First-principles data

rutile tin(IV) oxide, V$_\text{Sn}$–Ta$_\text{Sn}$ center, charge -2, spin 1/2, about C1 symmetry, nucleus: Sn with 6 O at 1.97 to 2.10 Å, 5.07 Å from the atom with the most spin / PBEsol on HSE06 geometries (remark: the isotropic part lacks core polarization) / a$_{iso}$(¹¹⁹Sn) 47.5 MHz / anisotropic part (A∥ − a)/2 of the ¹¹⁹Sn hyperfine interaction -0.74 MHz